Calculated properties

crystal	case	method	VBM depth below vacuum [eV]
HfSe2	2D form	revTPSS	5.58